Simulation summary

vapor-phase H₂ addition to WO₂Cl₂ producing W(OH)₂Cl₂
functional: ωB97X-D3(BJ)
d(H–H) of the cleaved bond in the product: 4.25 Å
Mayer index of the scissile H–H bond after cleavage, in the product: 0.00
distance between the newly bonded H and O atoms in the product: 0.97 Å
product Mayer bond order for the newly created H–O bond: 0.94
Hirshfeld charge on W in the product: 0.62 e

the gas-phase oxidative addition Ru(chd)(CO)2 + H2 → RuH2(chd)(CO)2, chd: 1,3-cyclohexadiene
functional: ωB97X-D3(BJ)
remark: a species has a lower, rearranged form; the path may end in a higher isomer of the product
d(H–H) of the cleaved bond in the product: 3.19 Å
Mayer index of the scissile H–H bond after cleavage, in the product: 0.00
Ru-H distance (shorter new bond in the product): 1.63 Å
Ru-H Mayer bond order (shorter new bond in the product): 0.74
Ru-H distance (longer new bond in the product): 1.65 Å
Ru-H Mayer bond order (longer new bond in the product): 0.78

saddle point for the gas-phase MoO₂I₂ + H₂ → MoH(O)(OH)I₂ addition, reaction path with spin multiplicity 1
functional: ωB97X-D3(BJ)
interatomic distance of the H–H bond undergoing cleavage: 1.07 Å
Mayer bond order for the hydrogen–hydrogen bond being cleaved: 0.32
forming Mo–H bond length: 1.82 Å
Mayer bond order (MBO) of the Mo–H bond being formed: 0.60
forming H–O bond length: 1.26 Å
Mayer bond order (MBO) of the H–O bond being formed: 0.39

gas-phase silyl-transfer TS leading from the reactants AlH(CH₃)₂ and SiH₂Cl₂ to the products Al(SiHCl₂)(CH₃)₂ and H₂, reaction path with spin multiplicity 1
functional: ωB97X-D3(BJ)
length of the forming H–H bond: 1.10 Å
Mayer bond-order index for the developing H-H bond: 0.32

the gas-phase addition RuOF4 + H2 → RuH(OH)F4
functional: ωB97X-V
remark: spin-contaminated; a species has a lower, rearranged form
d(H–H) of the cleaved bond in the product: 4.30 Å
Mayer index of the scissile H–H bond after cleavage, in the product: 0.00
distance between the newly bonded Ru and H atoms in the product: 1.55 Å
product Mayer bond order for the newly created Ru–H bond: 0.91
distance between the newly bonded H and O atoms in the product: 0.99 Å
product Mayer bond order for the newly created H–O bond: 0.95

gas-phase protonolysis TS for SiHCl₃ + HN(CH₃)₂ → SiCl₃N(CH₃)₂ + H₂, reaction path with spin multiplicity 1
functional: ωB97X-D3(BJ)
length of the forming H–H bond: 1.04 Å
Mayer bond-order index for the developing H-H bond: 0.46

vapor-phase oxidative addition (OA) step IrCl(CO)₃ + H₂ → IrH₂Cl(CO)₃
functional: ωB97X-D3(BJ)
d(H–H) of the cleaved bond in the product: 2.19 Å
Mayer index of the scissile H–H bond after cleavage, in the product: 0.00
Ir-H distance (shorter new bond in the product): 1.60 Å
Ir-H Mayer bond order (shorter new bond in the product): 0.80
Ir-H distance (longer new bond in the product): 1.61 Å
Ir-H Mayer bond order (longer new bond in the product): 0.78

copper (Cu) (space group Fm-3m), H_i–H_i defect pair, 108 atoms in the defect-free supercell
functional: DFT (r2SCAN)
pair separation r(H–H) for the most stable structure identified: 4.38 Å

the transition state of the gas-phase oxidative addition CuCl + H2 → CuH2Cl, triplet path
functional: ωB97X-D3(BJ)
interatomic distance of the H–H bond undergoing cleavage: 1.30 Å
Mayer bond order for the hydrogen–hydrogen bond being cleaved: 0.12
Cu-H distance (shorter forming bond): 1.53 Å
Cu-H Mayer bond order (shorter forming bond): 0.82
Cu-H distance (longer forming bond): 1.93 Å
Cu-H Mayer bond order (longer forming bond): 0.31

gas-phase reaction HN(CH3)2 + SiH(NH2)3 → H2 + Si(NH2)3(N(CH3)2), second reactant: a molecular model of a hydride on nitride; surface modeled: silicon nitride
functional: ωB97X-D3(BJ)
H-H distance (new bond in the first product): 0.76 Å
H-H Mayer bond order (new bond in the first product): 1.00
length of the newly formed Si–N bond in the second product: 1.72 Å
Mayer bond order (MBO) of the newly formed Si–N bond in the second product: 1.11
Hirshfeld charge at the Si center of the second product: 0.47 e

saddle point for the gas-phase VOCl₃ + H₂ → VH(OH)Cl₃ addition, reaction path with spin multiplicity 1
functional: ωB97X-D3(BJ)
interatomic distance of the H–H bond undergoing cleavage: 1.18 Å
Mayer bond order for the hydrogen–hydrogen bond being cleaved: 0.24
forming V–H bond length: 1.69 Å
Mayer bond order (MBO) of the V–H bond being formed: 0.70
forming H–O bond length: 1.19 Å
Mayer bond order (MBO) of the H–O bond being formed: 0.48

transition state of the gas-phase oxidative addition IrCp + H2 → IrH2Cp, along the triplet reaction path
functional: ωB97X-D3(BJ)
interatomic distance of the H–H bond undergoing cleavage: 0.76 Å
Mayer bond order for the hydrogen–hydrogen bond being cleaved: 0.97
Ir-H distance (shorter forming bond): 3.00 Å
Ir-H Mayer bond order (shorter forming bond): 0.03
Ir-H distance (longer forming bond): 3.76 Å
Ir-H Mayer bond order (longer forming bond): 0.00